According to r2SCAN+rVV10, a chemically disordered alloy of Cu0.5Ag0.5InSe2 [I-42d, no. 122] has a mixing energy of 4.4 meV/atom, an interaction parameter of 0.070 eV per shared site, a density of 5.76 g/cm³ and a volume above Vegard's law of -0.2 %. According to HSE06, the (001) surface of Ba2CrO3F [P4/nmm] (ending in F over Ba, from the bulk band edges) has an ionization potential of 2.93 eV. According to r²SCAN, a R-phase Al30Mg23(01-12) slab (Al (out of MgAl) termination above Al, Al, Mg, Al, MgAl, Al, 2 Mg, MgAl, Al, MgAl, MgAl, MgAl, MgAl, Al, MgAl2, MgAl2, Al, MgAl, MgAl, MgAl, MgAl, Al, MgAl, 2 Mg, Al, MgAl, Al, Mg, Al, Al, MgAl and Mg) has a work function of 3.98 eV. According to r²SCAN, a chemically disordered alloy of Ga0.367In0.633N [P6_3mc, no. 186] has a volume of 13.9 Å³ per atom. According to PBE0, the C(B)–C(N) complex in c-BN has a binding energy (positive if they attract) (C_B(+1) + C_N(0) → C_B–C_N(+1)) of 1.15 eV and a binding energy (positive if they attract) (C_B(+1) + C_N(-1) → C_B–C_N(0)) of 2.07 eV. At the r²SCAN level, an AgDySe2(0 1 0) slab [P2_12_12_1, no. 19] (Se termination above Se and DyAg, from the bulk band edges) (remark: 4f levels left out) shows an electron affinity of 4.44 eV. According to PBE0, the Ga(Si)–Na(i) complex in alpha-quartz SiO2 has a binding energy (positive if they attract) (Ga_Si(0) + Na_i(+1) → Ga_Si–Na_i(+1)) of 0.37 eV and a binding energy (positive if they attract) (Ga_Si(-1) + Na_i(+1) → Ga_Si–Na_i(0)) of 1.24 eV. At the HSE06 level, Li(Sr) in PdZnSr2O5 [Cmc2_1, no. 36] (4a (0, 0.1, 0)) shows a transition level above valence band (+1/-1) of 0.80 eV and a transition level below conduction band (+1/-1) of 1.12 eV. At the r²SCAN level, V(Si)[0] in ErSi [Cmcm, no. 63] (μ_Si at the Si-rich limit) shows a formation energy of 2.71 eV. At the r2SCAN with HSE06 band edges level, Li on Mg's site in Mg5SeS4 [I4/mmm] (site 2a at 0 0 0, in the growth that favours it most) (remark: further charges may be stable) shows a formation energy with Fermi level at valence band top (charge +1) of 1.35 eV, a formation energy with Fermi level at valence band top (charge 0) of 0.95 eV and a formation energy with Fermi level at valence band top (charge -1) of 1.48 eV. At the r²SCAN level, a Rh4FeSi2(0001) slab [R-3m, no. 166] (Rh termination above Si) shows a work function of 4.34 eV. At the r²SCAN level, a GaIn9Ca2(0 0 1) slab [P4/mmm, no. 123] (2 In termination above Ca) shows a work function of 4.13 eV. At the HSE06 level, a LiNbO3-type TiMgO3(11-20) slab (O termination above O and O, from the bulk band edges) shows an electron affinity of 2.99 eV. According to HSE06, an Au2CuF8(0 1 1) slab [P2_1/c, no. 14] (F termination above F, Au and F, from the bulk band edges) has an ionization potential of 10.16 eV. At the HSE06 level, the Ge(Zr)–Y(Zr) complex in monoclinic ZrO2 (remark: the host may rearrange around Ge_Zr–Y_Zr(+1)) shows a net spin moment (charge +1) of 2 μB. At the r2SCAN+rVV10 level, a LaCaPS(10-17) slab [R3m, no. 160] (half a plane of S termination above Ca, from the bulk band edges) shows an ionization potential of 4.63 eV.